DFT results

formula	symmetry	theory	remark	energy relative to the composition-weighted average of CdHgC4N4Se4 and CdHgC4N4S4 in their I-4 forms [meV per atom]
CdHgC4N4Se2S2	C2	AM05	doubtful: it includes the strain energy of another functional's geometry	-0.088